First-principles data

Pt5NiSnSi2 (I-4m2, no. 119), at the lattice parameters of Pt5NiGeSi2 by r2SCAN → near-Fermi-level density of states (DOS, window half-width ≈ 0.2 eV) 0.308 states/eV per atom